First-principles data

At the r2SCAN+SOC level, a neutral S vacancy defect (v(S)) (next to 1 Cd, 2 Hg and 1 Zn) in Zn₂HgCdS₄ (space group Pm) (32 atoms per supercell, pure elements as reference) (remark: doubtful: it includes the strain energy of another functional's geometry) shows a formation energy of 1.4 eV.